First-principles data

Q: What does r2SCAN's bands fitted to HSE06's (with spin-orbit coupling) give for ZnSnTe$_{2}$ [R3m] (temperature: 600, bands: hse06, carriers: holes, doping: 19)?
A: The HSE06+SOC band gap of the bands used is 0.70 eV.